crystal	symmetry	system	method	remark	result
As4GeS3Y8	No. 166	neutral As_S defect, 32-atom host supercell, chemical potentials taken from the elemental phases	PBEsol	-	formation energy 1.25 eV
CoCu4Pt5	No. 123	-	HSE06	-	theoretical VBM–CBM gap 0.00 eV
Al5RuW2	No. 123	Ge_Al defect (next to 8 Al and 4 W), substitution level 1/20	r2SCAN	-	density of states within about 0.4 eV of the Fermi energy 0.533 states/eV per atom
(100)-oriented O8Rb surface	No. 12	7.0-Å-thick slab	TM	-	WF 4.83 eV
ScZrRuIr	F-43m	(110) surface, 11.4 Å film	optB88-vdW	-	theoretical VBM–CBM gap 0.00 eV
Ag3Au2La3	No. 157	Pd_Au defect, substitution level 1/6	r2SCAN+SOC	-	density of states within about 0.4 eV of the Fermi energy 0.706 states/eV per atom
K2Ag2TiS4	P1	-	PBEsol	-	formation energy from the elements -0.89 eV per atom
S2Se2TaW	-	neutral v_Se defect (next to 1 Ta and 2 W) in a sheet, 36-atom host supercell, chemical potentials taken from the elemental phases	SevenNet-l3i5 (machine-learned potential)	-	formation energy 1.73 eV
In3N8Sc5	No. 10	Sn_Sc defect (site 3 of 4), substitution level 1/10	HSE06	-	theoretical largest spacing between adjacent energy levels near the Fermi level 1.980 eV; theoretical E_LUMO − E_HOMO 0.000 eV
Ca2Co5Ge4	C2/m	-	PET-OMat-S (machine-learned potential)	-	atomic volume 16.5 A^3/atom
AgCN4H4	No. 2	Pt_Ag defect, substitution level 1/4	HSE06+D3(BJ)	doubtful	theoretical largest spacing between adjacent energy levels near the Fermi level 1.585 eV
ScHf2Zr4	R-3m	(11-20) surface, 7.9 Å film	BEEF-vdW	-	theoretical VBM–CBM gap 0.00 eV
Al5RuTi	No. 123	-	HSE06	-	density of states within about 0.4 eV of the Fermi energy 0.318 states/eV per atom
AuBaMg2	No. 63	-	LDA	-	density of states within about 0.2 eV of the Fermi energy 0.589 states/eV per atom
(11-20)-oriented Cd3S3TeZn surface	No. 156	4.1-Å-thick slab	PBEsol	-	theoretical VBM–CBM gap 2.49 eV
CaCs2F4	No. 139	Rb_Cs defect, substitution level 1/10	rev-vdW-DF2	doubtful: it includes the strain energy of another functional's geometry	substitutional energy 0.13 eV
MoN3NbZr	No. 164	neutral Mo_Nb defect, 48-atom host supercell, chemical potentials taken from the elemental phases	PET-MAD-S 1.6 (machine-learned potential)	-	formation energy 2.11 eV
Nb3S8W	No. 8	Sc_Nb defect (site 2 of 3), substitution level 1/9	HSE06	-	density of states within about 0.4 eV of the Fermi energy 0.426 states/eV per atom
AlCa2Cu4Zn3	No. 115	neutral Cu_Zn defect (5-fold site), 30-atom host supercell	optPBE-vdW	-	density of states within about 0.4 eV of the Fermi energy 0.439 states/eV per atom
Fe2PtNi4	Cm	(010) surface, 6.4 Å film	r2SCAN+rVV10	doubtful: it includes the strain energy of another functional's geometry	surface energy 2.62 J m⁻²
AlNi5	No. 59	-	SevenNet-0 (machine-learned potential)	-	formation energy from the elements -0.29 eV per atom
Ba2ZnGa4Ge3	P-4m2	neutral Ba vacancy, 30-atom cell	r2SCAN+SOC	-	density of states within about 0.4 eV of the Fermi energy 0.299 states/eV per atom
Hf4InTe8	No. 166	neutral In_i defect, 26-atom host supercell, chemical potentials taken from the elemental phases	PBEsol	-	formation energy 0.37 eV
Hf2S4Se2Zr	-	isolated sheet	HSE12	doubtful	VBM depth below vacuum 6.76 eV